{"compound": "diamond cubic Si", "space_group": "Fd-3m", "system": "C migration by the interstitial mechanism, path: the lowest for long-range travel, charge 0", "method": "PBEsol", "activation barrier for hopping [eV]": 0.46}